Simulation summary

When ordered Sr₁.₅Ca₀.₅SO (Cmmm, No. 65) is calculated with DFT-HSE06, the calculated VBM–CBM gap is 3.45 eV.
We ran DFT (LDA) on ordered AlP₀.₅Sb₀.₅ (R3m, No. 160) (at 4 GPa) and found that its calculated VBM–CBM gap is 0.27 eV.